Calculated properties

Compound & System & Method & Remark & Result \\
\hline
CH3N(CH2)CH2 adsorbed on Al/Cu-terminated η2-CuAl(001) (axes b < c < a) & - & optB88-vdW//rev-vdW-DF2 & the same calculation in rev-vdW-DF2 missed its lab check & formation energy E_f with respect to gaseous CH4, NH3 and H2 1.57 eV \\
an adlayer of Cp on Al-terminated Ni2Al3(10-11) & 1.93 nm² cell & optB88-vdW//rev-vdW-DF2 & not checked against measurements; at best metastable in rev-vdW-DF2; a forced packing, past saturation & integral formation energy per adsorbate at 6.2 nm⁻², CH4(g)/H2(g) references 6.15 eV \\